Computed values

## intermetallic MnFeGa (I4mm, No. 107)
r²SCAN results
remark: doubtful: it relaxed to a cell whose proportions differ from the given one's by over 8%
volume: 14 Å³/atom